Simulation summary

At the PBEsol ΔSCF on r2SCAN+rVV10 geometries level, a surface Ir atom (bonded to 9 Ir, and to Co of the adsorbate; level with the adsorbate-free surface's top heavy atom) beside intact adsorbed CoCp(CO)2 on adsorbate-free Ir (111) facet (adsorbed at an areal density of 0.98/nm²) (remark: its lab check passed, but had no case like this; partly dissociated, with a bond stretched by over 18%; at best metastable, as a reacted form is lower) shows an Ir 4f7/2 BE (vs. E_F, one-point calibration to experiment) of 60.39 eV and a ΔE_B(Ir 4f7/2) relative to the substrate line of -0.42 eV.